{"compound": "SiO2 (amorphous, dried, strained and exposed Si, free OH: 1.4/nm²)", "system": "C atom (bonded to 3 H and C; 0.4 Å above the adsorbate-free surface's top heavy atom) of intact adsorbed SiMe3(NEt2), surface coverage 0.69 nm⁻²", "method": "r²SCAN+rVV10", "remark": "one small patch, and a learned potential made the glass; the surface is metastable, as it has a lower form", "C-H bond distance [Å]": 1.09, "C–C bond length [Å]": 1.52}